DFT results

With r²SCAN+rVV10, we obtain for an Ag(111)/NiTiO3(0001) junction (remark: this method failed a lab check: work of separation) an interface separation energy of 1.12 J/m².
With r²SCAN+rVV10, we obtain for a SnS2(0001)/InN(11-20) junction, lattice match 3 an interface separation energy of 0.363 J/m², a shortest nearest-neighbour distance across the interface of 2.82 Å and a dipole potential step across the interface of 0.0228 eV.